[r²SCAN] Ba₆Re₂ON₆ in #148: interstitial electron count per f.u. = 0.31
[r²SCAN] La₁₀Ge₃Bi₃ in #189: interstitial electron count per f.u. = 0.43